[WC] AgInSeTe (R3m, no. 160), under biaxial strain of -2.4% in the (0001) plane (remark: doubtful): mean carrier speed at the Fermi energy = 3.256 10⁵ m/s